Simulation summary

DFT-r2SCAN run on disilicon dinitride oxide (space group Cmc21), cleavage fracture on (010) planes, sinoite type, c the shortest and a the longest axis (remark: this method missed its lab check; leaves out plastic flow and lattice trapping) finished: mode I critical stress intensity factor from the Griffith criterion, minimized over crack-front directions = 1.01 MPa m^0.5, ideally brittle (Griffith) mode I toughness, maximised over crack front orientation = 1.12 MPa m^0.5